{"compound": "monolayer MoS2, with one top S in 16 missing", "system": "reaction AlMe3 → AlMe2* + Me* (dissociative adsorption), 1.40 nm² surface cell", "method": "r2SCAN+rVV10", "remark": "this method missed its lab check on barriers; a spin crossing wasn't calculated; a structure isn't fully relaxed; its electronic state is in doubt; the path was followed in a higher electronic state", "activation energy from the adsorbed state [eV]": 1.31, "apparent activation energy (TS relative to the separated reactants) [eV]": 0.67, "reverse barrier height Eb,rev [eV]": 0.17, "overall activation energy, largest rise from any state to a later one [eV]": 1.31}
{"compound": "GaN(0001), with NH2 on three in four of the top Ga atoms and NH3 on the rest", "system": "etch step *Ga + *NH2 + HF(g) + HF(g) → *Ga-F + HF(g) + NH3(g) (HF turning NH2 into NH3, with a second HF as the proton's relay), 1.05 nm² cell", "method": "HSE06-D3(BJ)//r2SCAN+rVV10", "remark": "not checked against measurements; a barrierless path may exist; a higher saddle may lie on the way; the polar slab has an unscreened field; the saddle covers only a later part of the step", "activation barrier relative to the initial state [eV]": 1.43, "energy of the transition state relative to the isolated reactants [eV]": -0.27}
{"compound": "Si(110), with one H on each top Si atom", "system": "etch step (*Si)(*SiH)2Si(OH) + HF(g) → (*SiH)2SiF(OH) + *SiH (HF breaking the Si-Si back bond), 1.25 nm² cell", "method": "HSE06-D3(BJ)//r2SCAN+rVV10 with a ωB97M-V cluster correction", "remark": "r2SCAN+rVV10 missed its lab check on barriers", "activation energy from the adsorbed state [eV]": 2.11, "E(TS) − E(separated reactants) [eV]": 1.70, "back-reaction barrier [eV]": 2.67}
{"compound": "OH-terminated α-cristobalite SiO2(101) with 4.9 OH nm⁻² as single silanols", "system": "reaction O-Si(SiCl3)Cl2* + H2O → O-SiCl2(OH)* + SiHCl3 (co-reactant's ligand exchange; following O-H* + Si2Cl6 → O-Si(SiCl3)Cl2* + HCl; the grafted Si is bonded to one O of the surface; SiCl3 = trichlorosilyl), 1.63 nm² supercell", "method": "rev-vdW-DF2//r2SCAN+rVV10", "remark": "r2SCAN+rVV10 missed its lab check on barriers; a higher saddle may lie on the way; other bonds change too", "activation energy from the adsorbed state [eV]": 1.69, "ΔE‡ relative to separated reactants [eV]": 1.05, "back-reaction barrier from the surface-bound products [eV]": 2.24}
{"compound": "chlorine-terminated Ge(110) surface", "system": "reaction GeCl2(g) + Cl* → GeCl3* (insertion in a surface bond) at a surface Ge atom, 1.36 nm² surface cell", "method": "rev-vdW-DF2//r2SCAN+rVV10", "remark": "not checked against measurements; includes the strain of a crowded layer", "activation energy from the adsorbed state [eV]": 1.11, "apparent activation energy (TS relative to the separated reactants) [eV]": 0.62, "reverse barrier height Eb,rev [eV]": -0.03, "overall activation energy, largest rise from any state to a later one [eV]": 1.15}
{"compound": "β-Si3N4(0001) with 6.0 NH2 and 6.0 NH per nm²", "system": "reaction N-H* + Si(NCO)4 → N-Si(NCO)3* + HNCO (first ligand exchange), 1.50 nm² cell", "method": "RPBE//r2SCAN+rVV10", "remark": "r2SCAN+rVV10 missed its lab check on barriers", "energy barrier, largest rise from a minimum to a saddle point [eV]": 0.97, "ΔE‡ relative to separated reactants [eV]": 1.41, "back-reaction barrier from the surface-bound products [eV]": 0.90, "overall energy barrier including desorption (largest rise from any state to a subsequent one) [eV]": 1.41}
{"compound": "hydroxylated MgO(111), with 13.1 bridging OH per nm²", "system": "reaction O-H* + O-Mg(EtCp)* → (O)2Mg* + EtCpH (later ligand exchange; following O-H* + Mg(EtCp)2 → O-Mg(EtCp)* + EtCpH; the grafted Mg is bonded to one O and two OH of the surface), 0.91 nm² supercell", "method": "RPBE//r2SCAN+rVV10", "remark": "r2SCAN+rVV10 missed its lab check on barriers; no saddle was found", "energy barrier [eV]": 1.63}
{"compound": "HfF4(100)", "system": "ligand transfer F* + GaCl3 → Cl* + GaFCl2, which hands Cl to a top Hf atom (originally bonded to 6 F), 1.52 nm² surface cell", "method": "rev-vdW-DF2//r2SCAN+rVV10", "remark": "r2SCAN+rVV10 missed its lab check on barriers; a higher saddle may lie on the way", "activation energy from the adsorbed state [eV]": 0.46, "energy of the transition state relative to the isolated reactants [eV]": -0.52, "energy barrier of the back reaction from the adsorbed products [eV]": 0.05, "overall barrier including desorption (largest rise from any state to a later one) [eV]": 1.57}